At the r2SCAN on HSE06 geometries level, the Zr_Al-Ca_Al associate in α-aluminum oxide (space group R-3c) (q = -1, S = 1/2, approximately C3 symmetry) shows a sum of Al atomic spin populations of 0.02 electrons, a sum of Ca atomic spin populations of 0.06 electrons, a sum of O atomic spin populations of 0.27 electrons and a sum of Zr atomic spin populations of 0.65 electrons.
According to PBEsol on HSE06 geometries, the Ca_Al defect in w-aluminum nitride (q = +1, S = 1, approx. Cs point group) has a sum of Al atomic spin populations of 0.03 electrons, a sum of Ca atomic spin populations of 0.09 electrons and a sum of N atomic spin populations of 1.88 electrons.